Compound & System & Functional & Distance from F to Hf (the nearest Hf) [Å] & Stretching force constant between F and Hf (the nearest Hf) [eV/Å²] & Distance from F to Hf (the 2nd nearest Hf) [Å] & Stretching force constant between F and Hf (the 2nd nearest Hf) [eV/Å²] & Distance from F to Hf (the 3rd nearest Hf) [Å] & Stretching force constant between F and Hf (the 3rd nearest Hf) [eV/Å²] \\
\hline
monoclinic hafnium oxide & O-site F, threefold-coordinated O site, +1 charge state & HSE & 2.14 & 3.7 & 2.17 & 2.2 & 2.27 & 0.9 \\